Computed values

Q: What does DFT-r2SCAN give for W2CTa (space group R-3m)?
A: The length of lattice vector a is 3.033 angstrom and the c lattice constant is 21.15 angstrom.

Task: estimate the MS2 result for a neutral Mn-site vacancy in CaMnCoP2 (space group I-4m2) (25-atom cell, from the pure elements) (remark: doubtful: it includes the strain energy of another functional's geometry).
Answer: formation energy 0.81 eV

Q: What does DFT-r2SCAN give for La2Sn (space group P63/mmc)?
A: The ΔHf is -0.70 eV/atom.

Q: What does DFT-PBEsol give for a neutral As-on-Al antisite defect (site 1 of 2) in Al2BAs3 (space group P3m1) (24-atom cell, from the pure elements)?
A: The formation energy is 2.04 eV.

Experimentally, AlN (P63mc) has an electron affinity of 1.9 eV.
Q: What does DFT-PBE give for the (11-20) aluminum nitride surface (4.7 Å film)?
A: The electron affinity χ is 3.23 eV.

Task: estimate the DFT-PBEsol result for the (10-10) germanium telluride surface (space group P63/mmc) (7.4 Å film).
Answer: γ_surf 0.30 J/m2

Task: estimate the DFT-PBEsol result for the (11-20) surface of La3YO6 (space group P3m1) (5.8 Å film).
Answer: ionization energy 3.82 eV

Task: estimate the HSE03 result for Ba4Hf2ZrPbO12 (space group I4/mmm).
Answer: theoretical band-gap energy 3.48 eV

Task: estimate the optB88-vdW result for L12 LaPd3 (space group Pm-3m).
Answer: average electron speed at the Fermi level 7.339 10⁵ m/s

Q: What does PET-OMat-S (machine-learned potential) give for CoNiGeSi (space group Pmc21)?
A: The shear modulus (VRH average) is 69.42 GPa, the modulus of elasticity (Hill average) is 182.1 GPa, the Poisson's ratio (Hill) is 0.311, the polycrystalline longitudinal sound velocity is 5.959 km/s, the transverse wave speed cT in a polycrystalline solid is 3.118 km/s and the Debye temperature from elastic constants is 445.1 K.

Q: What does DFT-r2SCAN give for Au on the Pt site (next to 5 In and 3 Mg) in MgPt2In3 (space group R3m) (1 in 8) (remark: doubtful: it includes the strain energy of another functional's geometry)?
A: The substitution energy is 0.76 eV.

Q: What does DFT-PBE give for the (11-20) aluminum monoxycarbide surface (space group R3m) (8.1 Å film)?
A: The theoretical band-gap energy is 0.18 eV.